Task: estimate the PET-MAD-S 1.6 (machine-learned potential) result for rhombohedral Fr₃Cs₂AgSbP (R3m).
Answer: compression modulus 17 GPa

Task: estimate the PET-MAD-S 1.6 (machine-learned potential) result for tetragonal Ba₂Pt₂Pd₂P₃ (I4̄m2).
Answer: compression modulus 103 GPa

Q: What does PET-OMAD-S (machine-learned potential) give for In7As3Bi4 (R3m)?
A: The compression modulus is 41 GPa.

Task: estimate the PET-MAD-S 1.6+D3(BJ) (machine-learned potential) result for orthorhombic Zn₆SSe₂Te₃ (Amm2).
Answer: compression modulus 57 GPa

Task: estimate the r2SCAN result for cubic Y₂AuIr (Fm3̄m).
Answer: compression modulus 116 GPa

Task: estimate the PET-OMAD-S (machine-learned potential) result for CuSnSb2 (I-42d).
Answer: compression modulus 52 GPa

Task: estimate the MACE-MPA-0 (machine-learned potential) result for rhombohedral Y₄Ti₃O₁₂ (R3̄).
Answer: compression modulus 175 GPa

Q: What does PET-MAD-S 1.6 (machine-learned potential) give for orthorhombic K₂CdSiTe₄ (Fmm2)?
A: The compression modulus is 19 GPa.